Calculated properties

formula & space group & theory & result \\
\hline
BiIrTe & P2$_{1}$/c, No. 14 & r2SCAN+rVV10 & mean Bader basin volume V$_{Bader}$ of Bi 25.0 Å3; mean Bader basin volume V$_{Bader}$ of Ir 21.8 Å3; mean Bader basin volume V$_{Bader}$ of Te 26.1 Å3 \\
Al$_{3}$B$_{4}$O$_{12}$Yb & R32, No. 155 & r²SCAN & mean Bader basin volume V$_{Bader}$ of Yb 12.4 Å3; mean Bader basin volume V$_{Bader}$ of Al 3.2 Å3; mean Bader basin volume V$_{Bader}$ of B 1.4 Å3; mean Bader basin volume V$_{Bader}$ of O 12.6 Å3 \\
AsGaSSi & P3m1, No. 156 & r2SCAN+rVV10 & mean Bader basin volume V$_{Bader}$ of Ga 15.0 Å3; mean Bader basin volume V$_{Bader}$ of Si 15.9 Å3; mean Bader basin volume V$_{Bader}$ of As 30.4 Å3; mean Bader basin volume V$_{Bader}$ of S 28.4 Å3 \\
Ca$_{4}$Pt & I4$_{1}$/amd, No. 141 & r²SCAN & mean Bader basin volume V$_{Bader}$ of Ca 24.6 Å3; mean Bader basin volume V$_{Bader}$ of Pt 62.5 Å3 \\
Ba$_{2}$Ga$_{3}$Ni$_{4}$Sn & P-4m2, No. 115 & r²SCAN & mean Bader basin volume V$_{Bader}$ of Ba 24.5 Å3; mean Bader basin volume V$_{Bader}$ of Ni 17.6 Å3; mean Bader basin volume V$_{Bader}$ of Ga 18.8 Å3; mean Bader basin volume V$_{Bader}$ of Sn 22.9 Å3 \\
Ca$_{2}$GaIn$_{3}$Ir$_{2}$ & Cm, No. 8 & r²SCAN & mean Bader basin volume V$_{Bader}$ of Ca 14.0 Å3; mean Bader basin volume V$_{Bader}$ of Ir 27.3 Å3; mean Bader basin volume V$_{Bader}$ of In 23.7 Å3; mean Bader basin volume V$_{Bader}$ of Ga 18.7 Å3 \\
Na2NiF5 & C2/c & r2SCAN+U & mean Bader basin volume V$_{Bader}$ of Na 8.4 Å3; mean Bader basin volume V$_{Bader}$ of Ni 7.1 Å3; mean Bader basin volume V$_{Bader}$ of F 15.1 Å3 \\
RhSiSr$_{2}$ & Amm2, No. 38 & r²SCAN & mean Bader basin volume V$_{Bader}$ of Sr 22.1 Å3; mean Bader basin volume V$_{Bader}$ of Rh 36.5 Å3; mean Bader basin volume V$_{Bader}$ of Si 30.7 Å3 \\